crystal & symmetry & system & functional & remark & substitution energy [eV] \\
\hline
Hf₃Ge₂ & P4/mbm, tetragonal & substitutional Re impurity at the Ge site, 1 out of 12 & DFT-PBEsol & - & 2.44 \\
Cd₄Zn₂S₅Se & P3m1, trigonal & substitutional Sb impurity at the Cd site (site 1 of 4), 1 out of 12 & PET-OMat-S+D3(BJ) (machine-learned potential) & - & 1.97 \\
YAg₆Al₄ & P6̄m2, hexagonal & substitutional Cd impurity at the Ag site (11-fold site), 1 out of 18 & DFT-r2SCAN & - & 0.19 \\
Si4CGe3 & P3m1 & Sn substituting for C, 1 in 4 & DFT-HSE06 & - & -2.74 \\
Nb₂V₂C₃ & R3m, rhombohedral & substitutional N impurity at the C site (site 1 of 3), 1 out of 12 & r2SCAN+SOC & - & -1.17 \\
Zr₂IrP & P1̄, triclinic & substitutional Nb impurity at the Zr site (next to 3 Ir and 4 P), 1 out of 16 & DFT-PBEsol & - & 0.94 \\
In₂Ga₃Al₃Sb₈ & P1, triclinic & substitutional As impurity at the Sb site (site 6 of 8), 1 out of 16 & MACE-MPA-0 (machine-learned potential) & - & -0.19 \\
famatinite-type Cu₃SbSe₄ & - & substitutional Rh impurity at the Sb site, 1 out of 4 & GAM & doubtful: it includes the strain energy of another functional's geometry & 0.64 \\
antiperovskite La₃InO & Pm3̄m, cubic & substitutional Cd impurity at the In site, 1 out of 8 & DFT (LDA) & doubtful: it includes the strain energy of another functional's geometry & 0.78 \\
YRu2CP & C2/c & Sr substituting for Y, 1 in 6 & BEEF-vdW & doubtful: it includes the strain energy of another functional's geometry & 1.44 \\
C15 NbCo2 & Fd-3m & Mg substituting for Nb, 1 in 8 & DFT-r2SCAN & doubtful: the cells may be in different spin or electronic states, so their differences needn't come from the stated change & -1.84 \\
NaBC & P6₃/mmc, hexagonal & substitutional Si impurity at the B site, 1 out of 18 & DFT-r2SCAN & - & 2.11 \\
Ir2Cu3Al5 & C2/m & Zn substituting for Cu (10-fold site), 1 in 12 & DFT (LDA) & doubtful: it includes the strain energy of another functional's geometry & 0.24 \\
barium nickelate & P6₃mc, hexagonal & substitutional Be impurity at the Ni site, 1 out of 6 & DFT-HSE06 & doubtful: it includes the strain energy of another functional's geometry & 0.34 \\
RuCo₂CuAl₄ & P4/mmm, tetragonal & substitutional Ga impurity at the Co site (site 1 of 2), 1 out of 8 & DFT-HSE06 & - & 1.50 \\
ZrPt₃Al₂ & P6₃/mmc, hexagonal & substitutional Zn impurity at the Al site, 1 out of 12 & DFT (LDA) & doubtful: it includes the strain energy of another functional's geometry & 0.95 \\